According to r2SCAN+rVV10, from the optical spectrum, Sc3Co2Ge3 (Cmcm) has a Drude plasma frequency of 1.89 eV.